Simulation summary

Crystal & Case & Functional & B-Cl distance (bond that the reaction forms) [Å] & B-Cl Mayer bond order (bond that the reaction forms) \\
\hline
intermediate in the gas-phase ligand-exchange reaction WHCl₅ + BH₃ → WH₂Cl₄ + BH₂Cl & spin singlet, original and newly formed bonds coexisting & ωB97X-D3(BJ) & 1.87 & 0.85 \\